a-SiO2 (4.1 OH/nm²), etch step (*O)SiF3 + CH3F(g) → *OCH3 + SiF4(g) (CH3F breaking the last Si-O back bond; once the site has reacted with 2 HF), Si center with bond distances of 1.56, 1.57 and 1.57 Å to F and 1.60 Å to O before reaction, 1.60 Å bond cleaved, 1.45 nm² simulation cell by r2SCAN+rVV10 (remark: one patch of a glass that a learned potential made; one site of one small amorphous model; the surface is metastable, as it has a lower form) → new O-C bond length in the product 1.44 Å